Calculated properties

Crystal, Case, Functional, Remark, Initial-state Ga 1s binding-energy shift (relative to its element's mean in the defect-free film) [eV], Initial-state Ga 1s binding-energy shift (relative to the same atom without the defect) [eV]
amorphous indium gallium oxide with an atomic In:Ga ratio of 1:5, "Ga atom (bonded to 4 O; 3.90 Å from the defect) at interstitial H (charge -1; as a hydroxyl; nearest metals Ga at 2.6 Å, Ga at 2.6 Å, Ga at 2.8 Å, Ga at 2.8 Å and In at 3.0 Å)", r2SCAN, "not checked against measurements; a learned potential made the glass; the structure isn't a minimum in HSE06; metals trap two of the electrons, and in HSE06 such forms are almost never as stable as charge +1; includes a lasting rearrangement of the glass; without the cell's charged background, about 0.2 eV higher per unit of positive charge; with the core hole its sign may differ", 0.16, 0.02